Computed values

## amorphous Si3N4 with 4.3 NH2 and 4.3 NH per nm², reaction Ru(chd)(CO)3 → Ru(chd)(CO)2* + CO (Ru(chd)(CO)3 = tricarbonyl(1,3-cyclohexadiene)ruthenium) at a full inhibitor layer of butanal (bound by butanal → C4H8O*; 0.9 per nm²), 1.16 nm² cell, gas at 10 Pa
transition-state theory on rev-vdW-DF2//r2SCAN+rVV10 results
remark: not checked against measurements; an unconfirmed saddle; its edge-sharing tetrahedra may be unusually reactive; one patch of a glass that a learned potential made; the slab has a lower form; with estimated vibrations
Arrhenius activation energy E_a with the adsorbed state as initial state, T = 250 °C: 1.52 eV
lg(k/s⁻¹) for the reaction starting from the adsorbed state, 250 °C: -1.5
log10 of the backward rate constant (s⁻¹) at 250 °C: 6.4
decadic logarithm of the reaction probability per incident molecule at 250 °C: -14.0

## clean Ru(0001), reaction Ru(tmm)(CO)3 → C7H5O3Ru* + H* (by C-H scission; Ru(tmm)(CO)3 = tricarbonyl(trimethylenemethane)ruthenium), 1.01 nm² surface unit cell, gas-phase pressure of 10 Pa
transition-state theory on optB88-vdW//r2SCAN+rVV10 results
remark: r2SCAN+rVV10 missed its lab check on sticking probabilities; the adsorbed molecule has a nearly broken bond; with estimated vibrations
Arrhenius activation energy E_a with the adsorbed state as initial state, T = 250 °C: 0.56 eV
lg(k/s⁻¹) for the reaction starting from the adsorbed state, 250 °C: 8.3